Task: estimate the r2SCAN meta-GGA result for rhombohedral SrPdPtIn (R3m).
Answer: daylight through a 10 nm film 43 %

Q: What does r2SCAN meta-GGA give for monoclinic copper(II) telluride (C2/m)?
A: The daylight through a 10 nm film is 55 %.

Task: estimate the r2SCAN meta-GGA result for monoclinic Sr₅Ge₅Si₂ (C2/m).
Answer: daylight through a 10 nm film 39 %

Q: What does r2SCAN meta-GGA give for tetragonal ErS₂ (P4/nmm)?
A: The daylight through a 10 nm film is 69 %.

Task: estimate the r2SCAN+rVV10 result for orthorhombic Ir₂Te₂BrCl (Pmm2).
Answer: daylight through a 10 nm film 52 %

Task: estimate the r2SCAN+rVV10 result for 1T-tantalum(IV) sulfide (P-3m1).
Answer: daylight through a 10 nm film 51 %

Q: What does r2SCAN meta-GGA give for CaNiAs (P63/mmc)?
A: The daylight through a 10 nm film is 50 %.

Q: What does r2SCAN meta-GGA give for tetragonal LaAg₂As₂ (I4/mmm)?
A: The daylight through a 10 nm film is 25 %.

Task: estimate the r2SCAN meta-GGA result for orthorhombic LuIrH₃ (Cmcm).
Answer: daylight through a 10 nm film 50 %